HISS predicts that a Cl-for-O substitution (ClO) (4-fold site) in BaNb4O6 in Cmmm (1/18 substitution) has a N(E) within ~0.4 eV of EF of 0.153 states/eV per atom.

DFT-HSE06 gives the (11-20) surface of Ti2Fe3Sb2 in R3m (thickness t = 6.3 Å) a CBM depth below vacuum of 3.89 eV.

DFT-HSE06 gives a neutral native O interstitial (O_i) in MgAuSe2O6 in P-1 (supercell size: 30 atoms) (remark: doubtful: the average over energy may be far from the value at the Fermi level itself, and can even change the other way) a N(E) within ~0.4 eV of EF of 0.091 states/eV per atom.

DFT-r2SCAN gives a neutral Ti vacancy (VTi) (next to 1 C, 2 N and 3 O) in Ti6CN2O3 in P-1 (supercell size: 36 atoms) an average outward displacement of the defect's nearest neighbors of 0.081 Å and a maximum host-atom displacement of 0.144 Å.